Simulation summary

| compound | symmetry | case | method | lowest optical phonon at the zone centre (negative if imaginary) [cm⁻¹] |
|---|---|---|---|---|
| ordered W0.25Mo0.75 | Cmmm, #65 | uniaxial strain ∥ [010]: -4.5% | PET-OMAD-S (machine-learned potential) | 92.25 |